DFT results

low-density amorphous structure of InGaZnO4 at 4.75 grams per cubic centimetre, Zn atom (bonded to 4 O at 1.88 to 2.34 Å), defect-free, quenched sample 8
functional: LAK on r2SCAN geometries
remark: such values missed their lab check; a learned potential made the glass; the sign means little, as η is near 1
nuclear quadrupole coupling constant C_Q of ⁶⁷Zn: -36.3 MHz